triclinic C7H5NO5 (P-1), (100)-plane biaxial strain: +1.6%, cell clamped out of plane by HSE06+D3 -> calculated Eg (direct) 3.712 eV, mh* (harmonic average over directions) 3.467 m₀, strain energy 0.019 meV per atom, mean in-plane stress σ∥ (positive = tensile) 0.546 GPa
monoclinic As1 Bi1 Co2 S2 (P21), fixed Ir2BiAsS2 cell by DD-RSH-CAM -> calculated Eg (direct) 1.590 eV
tetragonal Au1 F1 Se1 Sr1 (P4/nmm) by hybrid DFT (HSE06) -> calculated Eg (direct) 1.184 eV, mh* (harmonic average over directions) 0.609 m₀
Al2GeS (I-42d), at 2 GPa by B1WC -> calculated Eg (direct) 2.229 eV, median of the optical transition energies 4.816 eV